DFT results

We ran DFT (PBEsol) on Ge substituting for Al at the (101)[010] symmetric tilt grain boundary in θ-CuAl2 (one solute atom per 0.92 nm²) (remark: not checked against measurements; a lower structure of the clean boundary exists) and found that its E$_{seg}$,min (from a substitutional site in bulk CuAl$_2$, negative if bound) is -0.01 eV.
When Co substituting for Al at the coincidence interface of Al-terminated θ-CuAl2(001) with two sheets of graphene (one solute per 1.08 nm² of interface, 3:20 surface-cell match, rotation angle 15°, graphene under 3.5% and -0.4% in-plane strain) is calculated with r2SCAN+rVV10 (remark: not checked against measurements; an idealized interface, with no sites tried inside the graphene), the E$_{seg}$,min (from a substitutional site in bulk CuAl$_2$, negative if bound) is -0.17 eV.